{"formula": "clean Si-Co-Si trilayer-terminated CoSi2(111)", "case": "surface Co atom (bonded to 7 Si, and to C of the adsorbate; 0.4 Å below the adsorbate-free surface's top heavy atom) beside intact adsorbed CF2, areal coverage of 0.91 per square nanometer", "xc": "r²SCAN+rVV10", "remark": "at best metastable, as a reacted form is lower", "shortest bond length Co-Si [Å]": 2.26, "longest bond length Co-Si [Å]": 2.47, "bond length Co-C (to the adsorbate) [Å]": 1.97}